DFT results

Calculations on cation-codoped polar orthorhombic ZrO2 containing Lu (12.5% of cation sites) and Nb (12.5% of cation sites) (stress-free, one quasi-random Zr24Lu4Nb4O64 cell, single domain, axis 1 the long one and 3 along the polarization as counted from fluorite) with DFT-LDA (remark: not checked against measurements) yield a C11 of 380 GPa, a C22 of 379 GPa, a C33 of 357 GPa, a C23 of 128 GPa, a C13 of 120 GPa and a C12 of 155 GPa.

Calculations on interstitial O near the interface of amorphous SiO2 on amorphous InGaZnO4 (1.7 Å into the amorphous InGaZnO4 from interface 2, bonded to 1 O at charge +2, bonded to 1 Ga + 1 In + 1 Zn at charge -2) with HSE (remark: one site in one model; shallow levels aren't counted) yield a stable charge state at the VBM of amorphous InGaZnO4 of 2 e and a stable charge state with the Fermi level at the conduction band minimum of a-InGaZnO4 of -2 e.

Calculations on the removal of one surface atom as Ir(g) on initially bare Ir(111), after adsorbing 15.7 N per nm² (0.76 nm² cell) with rev-vdW-DF2//r2SCAN+rVV10 (remark: not checked against measurements; a rebuilt layer, which a real surface needn't reach; an upper bound) yield a ΔE_removal at the most favorable site found, with any ligands drawn from the surface of 8.90 eV.

Calculations on an isolated neutral N–Pt atom pair (lowest electronic state found, classical scattering by the repulsive part of the potential, by centre-of-mass energy) with scalar-relativistic r2SCAN (remark: not checked against measurements) yield a momentum-transfer cross section at 100 eV of 2.70 Å², a momentum-transfer cross section at 300 eV of 1.70 Å², a momentum-transfer cross section at 1000 eV of 0.894 Å² and a momentum-transfer cross section at 3000 eV of 0.428 Å².

With r²SCAN, we obtain for layered hexagonal (held flat) Al0.67Sc0.33N with Y on 2.08% of the cation sites (stress-free, one quasi-random Al31Sc16YN48 cell) (remark: not checked against measurements) an a of 3.451 Å and a c-axis lattice parameter of 4.302 Å.

Calculations on interstitial He at the intrinsic stacking fault on (111) in Si in Fd-3m (charge 0, relative to its lowest site in the bulk) with PBEsol on rescaled r2SCAN geometries (VASP) (remark: not checked against measurements) yield a site energy ΔE for 6-fold Si coordination, 1.6 Å from the central plane of the planar defect of -0.296 eV.

Calculations on a ligand-exchange intermediate for NbBr5(g) + AlI3(g) → NbBr4I(g) + AlBrI2(g) (singlet, with both the old and the new bonds) with r2SCAN-D4//ωB97X-D3(BJ) (remark: not checked against measurements) yield an enthalpy relative to the separated reactants at 298 K of -69.3 kJ/mol.

Calculations on the pre-reaction complex of the gas-phase ligand exchange NbCl5 + SiH(CH3)3 → NbHCl4 + SiCl(CH3)3 (singlet) with r2SCAN-D4//ωB97X-D3(BJ) (remark: not checked against measurements) yield an enthalpy relative to the separated reactants at 298 K of -40.8 kJ/mol.

With r²SCAN, we obtain for an In atom (bonded to 5 O; 3.23 Å from the defect) at interstitial H (charge -1; as H on metal; nearest metals In at 1.8 Å, In at 2.1 Å, Zn at 2.2 Å, Zn at 2.8 Å and Ga at 3.0 Å) in amorphous indium gallium zinc oxide with an atomic ratio of In:Ga:Zn = 4:1:1 (remark: not checked against measurements; a learned potential made the glass; the structure isn't a minimum in HSE06; usually not the lowest form at this charge; without the cell's charged background, about 0.2 eV higher per unit of positive charge; with the core hole its sign may differ) an initial-state In 1s core-level binding energy shift relative to the In average in the defect-free film of 0.12 eV and an initial-state ΔBE(In 1s) vs. the same atom without the defect of -0.01 eV.

With ωB97X-D3(BJ), we obtain for gaseous ReS3⁻ (singlet, anion of: rhenium trisulfide) a vibrational zero-point energy of 0.129 eV.

With binary-encounter-Bethe (BEB) theory on Hartree-Fock orbitals with an ωB97M-V threshold, we obtain for gaseous IrMeCl (name: chloro(methyl)iridium) (remark: not checked against measurements; its ionization threshold is unsure; Hartree-Fock's electronic state may differ from DFT's; a ground state's spin is unsure) a peak total electron-impact ionisation cross-section of 12.0 Å² and an E(σ_max) for electron-impact ionization of 73 eV.

With r2SCAN+rVV10//rev-vdW-DF2, we obtain for SiBrCl* decomposition to SiCl* + Br* on the Si termination of C49-TiSi2(021) in the a < c < b cell setting (remark: the same calculation in rev-vdW-DF2 missed its lab check; the surface itself rearranges; no saddle, as the path falls straight to the products) a barrier along the proposed path, relative to the adsorbed reactant of 0.14 eV.

Calculations on aqueous I⁻ association ([Cu(H2O)6]²⁺ + I⁻ = [CuI(H2O)4]⁺ + 2 H2O) with r2SCAN-D4/SMD//B3LYP-D4 with no outer waters (remark: the same calculation in ωB97M-V/SMD missed its lab check; the method's mean absolute error on like measurements is 8.8 log units) yield a lg K for complex formation at 25 °C of 8.5.

Calculations on an In atom (bonded to 5 O; 2.60 Å from the defect) at interstitial H (charge -1; as a hydroxyl; nearest metals In at 2.4 Å, In at 2.5 Å, In at 2.6 Å, Ga at 2.9 Å and In at 2.9 Å) in a-In-Ga-O (cation ratio In:Ga = 3:1) with LAK on r2SCAN geometries (remark: such values missed their lab check, which had only other elements; a learned potential made the glass; it may ionize in a larger cell; metals trap two of the electrons, and in HSE06 such forms are almost never as stable as charge +1) yield a C_Q (e²qQ/h) of ¹¹⁵In of -185 MHz.

With rev-vdW-DF2 with spin-orbit coupling, we obtain for a 5-layer stack of GaSe in AbbA BccB AbbA BccB AbbA stacking (sites lettered from the bottom, anions in capitals) (remark: not checked against measurements) a calculated E_g of 0.9 eV.

With LAK on r2SCAN geometries, we obtain for an In atom (neighbours O at 2.11, 2.14, 2.16, 2.17, 2.25 and 2.30 Å; nearest metal Zn at 3.06 Å; 2.96 Å from the defect) at interstitial H (charge 0; as H on metal; nearest metals Zn at 1.8 Å, In at 2.7 Å, In at 3.0 Å, Zn at 3.4 Å and Zn at 3.5 Å) in reduced-density amorphous InGaZnO4 (ρ = 5.24 g cm⁻³) (remark: a learned potential made the glass; this form is never the stable one in HSE06) a s-projected atomic spin population (PAW sphere) of -0.001 electrons, a p contribution to the atom's net spin in its projector augmented-wave (PAW) sphere of -0.002 electrons and a n_d↑ − n_d↓ in the atom's PAW sphere of -0.001 electrons.

With r2SCAN+rVV10, we obtain for TaCl5 on Ge(100)-(2×1) with each dimer atom capped by a single Cl (coverage 0.78 per nm², intact) a net Bader charge of the adsorbate of -0.06 e and a vacuum-level change caused by the adsorbate of 0.09 eV.

With scalar-relativistic Hartree-Fock, we obtain for an isolated neutral Sb–Hf atom pair (lowest electronic state found, relative to the separate atoms) (remark: not checked against measurements) an energy relative to the separated atoms at R = 0.4 Å of 8107.5 eV, an energy relative to the separated atoms at R = 0.45 Å of 5576.0 eV, an energy relative to the separated atoms at R = 0.5 Å of 3954.7 eV, an energy relative to the separated atoms at R = 0.6 Å of 2148.2 eV, an energy relative to the separated atoms at R = 0.7 Å of 1232.4 eV and an energy relative to the separated atoms at R = 0.8 Å of 728.3 eV.

Calculations on the reaction Ru(tmm)(CO)3 → Ru(tmm)(CO)2* + CO (Ru(tmm)(CO)3 = tricarbonyl(trimethylenemethane)ruthenium) at a full inhibitor layer of HCOOH (bound by HCOOH + OH* → CHO2* + H2O; 4.1 per nm²) on amorphous SiO2 with 4.1×10¹⁴ OH/cm² (1.45 nm² cell, gas at 10 Pa) with transition-state theory on HSE06-D3(BJ)//r2SCAN+rVV10 (remark: not checked against measurements; an unconfirmed saddle; one patch of a glass that a learned potential made; the slab has a lower form; with estimated vibrations) yield an Arrhenius activation energy referenced to the adsorbed state at 250 °C of 1.80 eV, a log10 of the first-order rate constant for reaction of the adsorbed species, in s⁻¹, at 250 °C of -5.4, a decadic logarithm of the reverse reaction rate constant, k in s⁻¹, at 250 °C of 11.2 and a decadic logarithm of the reaction probability per incident molecule at 250 °C of -18.4.

Calculations on L12 Al3Zr(111) with a flat, clean surface (116 Å² surface cell) with r²SCAN yield a top interlayer relaxation Δd_12 (negative = contraction) of 4.2 %.

Calculations on P42/nmc-phase ZrO2 whose cation sites are 3.12% Mg and whose O sites are 1.56% vacant, the vacancies compensating the dopant (clamped to the polar phase's (001) plane at -2% biaxial strain, in its own lowest orientation, one quasi-random Zr31MgO63 cell) with r2SCAN+rVV10 (remark: this method missed its lab check) yield an energy relative to the polar orthorhombic Pca2_1 film of 6.4 meV per formula unit.

With PBEsol on rescaled r2SCAN geometries, we obtain for N_{i} in trinickel silicide (Ni3Si) in No. 221 (most stable site, N next to 6 Ni, N taken from NH3 with release of H2) (remark: not checked against measurements) an energy of solution ΔE_sol (ZPE not included) of 2.87 eV and an energy of dissolution (r2SCAN ZPVE included) of 2.50 eV.

Calculations on a Zn atom (bonded to 4 O; 2.51 Å from the defect) at an O vacancy holding two H (charge +2; as one H on metal and a hydroxyl; the missing O was bonded to 2 In and 2 Zn; nearest metals Zn at 1.9 Å, In at 2.0 Å, In at 2.3 Å, Zn at 3.0 Å and Zn at 3.5 Å) in a-In-Zn-O (cation ratio In:Zn = 1:2) with HSE06 on r2SCAN geometries (remark: such values missed their lab check; a learned potential made the glass) yield a C_Q (e²qQ/h) of ⁶⁷Zn of -23.6 MHz.

With ωB97M-V/SMD//B3LYP-D4, we obtain for the second transition state in the aqueous cleavage of the Si-N bond of Si(OH)3-N(CH3)2 (a cluster model of SiCN) by acid hydrolysis with H3O⁺ (3 further explicit waters, etchant at 1 mol/L, associative path; at this point: Si-N breaks and 4 H transfers) a Wiberg bond index (WBI) for the Si-N bond to the departing group of 0.23, an IAO partial charge of the central Si of 1.89 e and an intrinsic atomic orbital (IAO) charge of the departing nitrogen of -0.50 e.